Within r2SCAN+U, CsAgCeBr₅ (space group C2/c) is found to have a volume of 40.4 Å³/atom.
Pd5Zn2P (space group Pbam) was studied in r2SCAN, where its volume equals 14.3 Å³/atom.
Within r2SCAN, HfNbCu₂Sn₄ (space group P4mm) is found to have a volume of 19.2 Å³/atom.
Tl2Cu3(AsF6)F6 (space group R-3m) was studied in r2SCAN+rVV10, where its volume equals 15.5 Å³/atom.
Ti₂Co₂IrPtAl₂ (space group P-4m2) was studied in r2SCAN, where its volume equals 13.7 Å³/atom.
Within r2SCAN, Ti₂GeC (space group R-3m) is found to have a volume of 13.4 Å³/atom.
Within r2SCAN, Sc₄RhSb (space group P2₁/m) is found to have a volume of 21.4 Å³/atom.
Within r2SCAN+rVV10, Na₂LiTlCl₆ (space group R3) is found to have a volume of 24.7 Å³/atom.
Within r2SCAN, KTl2Np3O12 (space group R-3m) is found to have a volume of 17.4 Å³/atom.
Within r2SCAN, CaScMgPt₂ (space group I-4m2) is found to have a volume of 21.4 Å³/atom.
Within r2SCAN, Sr₂GaAl₇ (space group P-4m2) is found to have a volume of 22.1 Å³/atom.
MnIn(BO3)2 (space group P-1) was studied in r2SCAN+U, where its volume equals 9.8 Å³/atom.
Within r2SCAN, Ca₂Mg₃Cd (space group P6₃/mmc) is found to have a volume of 26.9 Å³/atom.
Na2LiPbBr5 (space group Cmc21) was studied in r2SCAN+rVV10, where its volume equals 29.1 Å³/atom.
Pd₅AgSe (space group P4/mmm) was studied in r2SCAN, where its volume equals 16.2 Å³/atom.
Within r2SCAN, Nb2VRu3 (space group Pmma) is found to have a volume of 15.0 Å³/atom.
La₃Ir₅Al₆ (space group Pmmn) was studied in r2SCAN, where its volume equals 18.8 Å³/atom.
SrCa₂Cu₂Si₂ (space group R-3m) was studied in r2SCAN, where its volume equals 23.2 Å³/atom.
Within r2SCAN+U, Li₅TiCl₈ (space group Cmmm) is found to have a volume of 19.4 Å³/atom.
Within r2SCAN, HfPdAl₂ (space group P4/mmm) is found to have a volume of 16.3 Å³/atom.
Rb₂TlSbCl₆ (space group P2₁/c) was studied in r2SCAN+rVV10, where its volume equals 32.3 Å³/atom.
PSI (space group P212121) was studied in r2SCAN+rVV10, where its volume equals 29.1 Å³/atom.
Within r2SCAN+U+rVV10, CsCdCrCl₆ (space group P312) is found to have a volume of 31.1 Å³/atom.
Within r2SCAN, ZrRh4Sn6 (space group I-42m) is found to have a volume of 20.7 Å³/atom.
Within r2SCAN+U, KMnHP₃O₁₀ (space group P-1) is found to have a volume of 13.2 Å³/atom.
Within r2SCAN+U, Ca₆MnO₈ (space group Fm-3m) is found to have a volume of 13.8 Å³/atom.
Pt2Si3 (space group P63/mmc) was studied in r2SCAN, where its volume equals 15.9 Å³/atom.
TiPd5Au4 (space group C2/m) was studied in r2SCAN, where its volume equals 15.9 Å³/atom.
Within r2SCAN, TiTaRh₆ (space group P4/mmm) is found to have a volume of 14.2 Å³/atom.
Within r2SCAN, Ca5Pt3 (space group I4/mcm) is found to have a volume of 25.2 Å³/atom.
CaCeReH6 (space group F-43m) was studied in r2SCAN, where its volume equals 11.1 Å³/atom.
Within r2SCAN+U+rVV10, Cr₂O₅ (space group P-1) is found to have a volume of 13.1 Å³/atom.